When Al substituting for Ge in NiIn2GeO6 in R3 (1 in 4) is calculated with r2SCAN meta-GGA, the lattice constant a is 5.230 Å, the lattice constant c is 13.68 Å, the mean distance from the doped site to its 6 nearest neighbours is 1.946 Å and the change in volume per atom is -1.200 %.
When a Br_F center (3-fold site) in LuRb3F6 in #12 (sublattice concentration 1/18) is calculated with DFT (PBEsol), the substitution energy is 2.3 eV.
We ran r2SCAN meta-GGA on Co12MoTaTi2 in #42 (remark: doubtful) and found that its mean distance from Ta to its 12 nearest neighbours is 2.610 Å.
When IrCaO4 in #14 is calculated with DFT (PBEsol), the longitudinal speed of sound in a polycrystal is 5.526 km/s, the transverse speed of sound in a polycrystal is 2.981 km/s and the elastic Debye temperature is 438.1 K.
When A15 Ti3Ir in Pm-3n is calculated with SCAN+rVV10, the density of states within about 0.4 eV of the Fermi level is 1.239 states/eV per atom.
When the (101) facet of Al4CuMo in #123 (t_film = 13.5 Å) is calculated with r2SCAN meta-GGA (remark: doubtful: the cells may differ in a second way, such as a distortion that only some of them made, so their differences needn't come from the stated change), the density of states within about 0.2 eV of the Fermi level is 0.505 states/eV per atom.
When a Sb_Te center (site 2 of 2) in BiTe2Br4 in #2 (sublattice concentration 1/8) is calculated with r2SCAN+D3(BJ), the calculated widest gap near the Fermi level is 0.710 eV and the calculated gap between filled and empty levels is 0.484 eV.
When a neutral v_O center (site 1 of 4) in V5Cs2O13 in #107 (supercell of 40 atoms) is calculated with HSE06 hybrid DFT, the calculated widest gap near the Fermi level is 1.213 eV, the calculated gap between filled and empty levels is 0.310 eV, the net spin moment of the cell is 4 μB and the largest spin moment on one atom is 2.253 μB.